Calculated properties

Task: estimate the DFT (PBEsol) result for tetragonal P42/nmc Hf0.5Zr0.5O2 with Si substituting 6.25% of the cations (epitaxial constraint: polar phase (111), biaxial strain -3%, orientation of lowest energy for this phase, 1 SQS, Hf15Zr15Si2O64) (remark: the same calculation in r2SCAN+rVV10 missed its lab check; the monoclinic phase is strongly distorted; the tetragonal cell is distorted, and is tetragonal only on average).
Answer: energy relative to the monoclinic film -35.7 meV per formula unit

Task: estimate the r2SCAN+rVV10 result for (10-10)-oriented β-Si3N4 with HF adsorbed on its bare surface to an areal density of 6.8 nm⁻² (surface unit cell of 1.32 nm²) (remark: a rebuilt layer, which a real surface needn't reach).
Answer: mean Bader charge (added F bonded to 1 Si) -0.88 e and mean F-Si bond length (added F bonded to 1 Si) 1.590 Å

Task: estimate the r2SCAN meta-GGA result for charge-compensated Y-doped tetragonal ZrO2 (P42/nmc) with Y on 12.5% of cation sites and vacancies on 3.12% of O sites (0 GPa, Zr28Y4O62 quasirandom supercell, single configuration).
Answer: shortest edge of the pseudocubic cell 5.139 Å, middle edge of the pseudocubic cell 5.139 Å and longest edge of the pseudocubic cell 5.173 Å

Q: What does PBE0-D3(BJ)//ωB97X-D3(BJ) give for gaseous InEt (name: ethylindium) (remark: not checked against measurements; more diffuse functions might bind the anion more)?
A: The adiabatic electron affinity is 0.28 eV and the anion vertical detachment energy is 0.27 eV.

Task: estimate the RPBE ΔSCF on r2SCAN+rVV10 geometries result for an N atom (bonded to 3 Si, and to W of the surface) of intact adsorbed trisilylamine on bare W(110) (coverage 0.88 per nm²) (remark: not checked against measurements; partly dissociated, with a bond stretched by over 18%; at best metastable, as a reacted form is lower).
Answer: core-level N 1s binding-energy shift (relative to N bonded to 3 Si in gaseous SiH3(NSi2H6), after adding the adsorbate-free surface's work function) -1.68 eV

Task: estimate the ωB97X-D3(BJ) result for the gas-phase ligand exchange SiCl(CH3)3 + SiH3N(CH3)2 → SiCl(CH3)2(N(CH3)2) + SiH3CH3.
Answer: activation entropy at 298 K and 1 bar (from separated reactants, singlet path) -212.7 J/(mol K) and zero-point contribution to the activation enthalpy (from separated reactants, singlet path) 13.8 kJ/mol

Task: estimate the rev-vdW-DF2 result for solid Zn4(C5H9O)4(Et)4 (C5H9O has SMILES [O-]C1CCCC1) (molecular crystal structure, sp. gr. P21, primitive cell containing 2 f.u.).
Answer: density 1.521 g/cm³ and lattice constant along the unique axis 19.103 Å

Q: What does HISS give for Ag_Zn in zincite (ZnO) (net spin moment: 1 μB for charge 0, 0 μB for charge -1) (remark: such values missed their lab check)?
A: The vertical emission energy if radiative (electron capture at charge 0) is 1.03 eV, the vertical photoionization energy (electron release from charge -1) is 2.81 eV, the vertical emission energy if radiative (hole capture at charge -1) is 0.65 eV and the vertical photoionization energy (hole release from charge 0) is 2.43 eV.

Task: estimate the PBEsol ΔSCF on r2SCAN+rVV10 geometries result for a C atom (bonded to 3 H and C; one of 3 alike) of intact adsorbed NEt3 on O-precovered Ru(0001) (0.25 ML, hcp sites, 2×2) (0.99 nm⁻² coverage) (remark: its lab check passed, but had no case like this; the hole is probably overscreened in this small cell).
Answer: core-level C 1s binding energy (from the Fermi level, calibrated to one measured line) 284.96 eV

Task: estimate the optB88-vdW//rev-vdW-DF2 result for the BC adsorbate on the Al/Ni-terminated NiAl(110) facet (remark: the same calculation in rev-vdW-DF2 missed its lab check).
Answer: formation energy (against BH3(g), CH4(g) and H2(g)) 1.69 eV

Q: What does HSE06 hybrid DFT give for V_N in wurtzite AlN (charge -2, spin 1/2, about Cs symmetry, nucleus: Al with 3 N at 1.93 to 1.96 Å, 2.74 Å from the atom with the most spin) (remark: rough, as it's sensitive to the k-mesh; the isotropic part lacks core polarization)?
A: The isotropic ²⁷Al hyperfine coupling a is 33.5 MHz and the axial ²⁷Al hyperfine coupling b (A∥ = a + 2b) is -4.75 MHz.

Task: estimate the a collision-limit estimate on CCSD(T)//PBE0-D3(BJ) result for the gas-phase reaction Fe(MeCp)2 → Fe(MeCp) + MeCp (remark: not checked against measurements; a ground state's spin is unsure; a large T1 diagnostic).
Answer: log10 of an upper bound on the high-pressure rate constant in s⁻¹ (200 °C) -31.6, log10 of an upper bound on the high-pressure rate constant in s⁻¹ (300 °C) -22.1 and log10 of an upper bound on the high-pressure rate constant in s⁻¹ (400 °C) -15.5

Q: What does r2SCAN+rVV10 give for m-phase HfO2 (P21/c) with a titanium content of 12.5% of all cations (epitaxial constraint: polar phase (111), biaxial strain +2%, orientation of lowest energy for this phase, 1 SQS, Hf28Ti4O64)?
A: The effective coordination number of Ti is 6.2, the mean bond length of Ti is 2.024 Å, the effective coordination number of Hf is 6.7, the mean bond length of Hf is 2.119 Å, the effective coordination number of O is 3.4 and the mean bond length of O is 2.103 Å.

Q: What does r2SCAN meta-GGA give for wz-GaN:Ca,Hf with 8.33% Ca and 8.33% Hf as percentages of all cation sites ((0001) film, equibiaxial strain -2%, one SQS realization (Ga40Ca4Hf4N48), single polarization domain) (remark: the same calculation in r2SCAN+rVV10 missed its lab check)?
A: The piezoelectric constant d33,f of a clamped film (along its normal) is 2.03 pm/V.

Q: What does r2SCAN+rVV10 give for the band of the Si-O stretch of OH bonded to Si (mixed with the motion of the slab's own bonds; the lower in wavenumber of 2 such; one mode per cell) at the reacting site before the step O-H* + O-SiH3* → (O)2SiH2* + H2 (earlier: SiH3(NiPr2) binds at O-H and loses NiPr2 as HNiPr2) on a-SiO2 (4.1 OH/nm²) (1.5 nm² supercell) (remark: such values missed their lab check in r2SCAN+rVV10; one small patch, and a learned potential made the glass)?
A: The harmonic wavenumber is 935 cm-1 and the harmonic wavenumber with D in place of H is 928 cm-1.

Q: What does transition-state theory on rev-vdW-DF2//r2SCAN+rVV10 give for the reaction [C4H9S]* + HfI4 → I* + [C4H9S]HfI3 at a full inhibitor layer of butanethiol (bound by BuSH + OH* → C4H9S* + H2O; 3.3 per nm²) on amorphous HfO2 surface with an OH density of 6.7 nm⁻² (1.19 nm² surface unit cell, gas-phase pressure of 10 Pa) (remark: not checked against measurements; from a constrained structure, not a true saddle; in the adsorbed product the ligand only bridges to the surface; one patch of a glass that a learned potential made; with estimated vibrations)?
A: The log10 of the reverse rate constant in s⁻¹ (250 °C) is 9.1.